SrAg7Zn5 (C2), Cd substituting for Zn (next to 6 Ag and 4 Zn), 1 in 10
functional: PBEsol
density of states within about 0.4 eV of the Fermi level: 0.343 states/eV per atom

4Hb-TaS2 (P63/mmc), Nb substituting for Ta (site 1 of 2), 1 in 12
functional: r2SCAN+D3(BJ)
lattice constant a: 3.341 Å
lattice constant c: 23.75 Å
mean distance from the doped site to its 6 nearest neighbours: 2.473 Å
change in volume per atom: -0.017 %

MgMnSe2 (#115)
functional: PET-OMat-S+D3(BJ) (machine-learned potential)
volume: 25.1 Å³/atom

Mg3Lu3Ir2Au (#189)
functional: PET-MAD-S 1.6 (machine-learned potential)
bulk modulus: 94 GPa

MgSbSe2Br (C2/m), (100) surface, 13.0 Å film
functional: r²SCAN
theoretical band gap: 1.24 eV

MgZrPdAg (F-43m)
functional: r2SCAN+SOC
volume: 18.1 Å³/atom

Ba3LaAg4 (110) surface (#123), 5.6 Å film
functional: PBEsol
density of states within about 0.2 eV of the Fermi level: 0.877 states/eV per atom

Y9Al3SO2 (#164)
functional: HSE06
volume: 22.7 Å³/atom